Calculations on YCu4Ga2 (space group I4/mmm, tetragonal) with PBEsol yield a volume of 14.4 Å³/atom.
Calculations on Cu2GeSSe2 (space group Cmc21, orthorhombic) with r2SCAN yield a volume of 20.4 Å³/atom.
With PBEsol, we obtain for Na2TlPO4 (space group I-42m, tetragonal) a volume of 14.4 Å³/atom.
Calculations on Hg2ZnSe3 (space group P3m1, trigonal) with PET-MAD-S 1.6 (machine-learned potential) yield a volume of 27.3 Å³/atom.